DFT results

| Formula | Symmetry | Method | Remark | Formation energy referenced to the Amm2 phases of Ag5Cu and Li5Cu [meV/atom] |
|---|---|---|---|---|
| CuAg2Li3 | Amm2, no. 38 | PET-MAD-S 1.6 (machine-learned potential) | doubtful: the cell and its end members may not have kept one structure | -127.5 |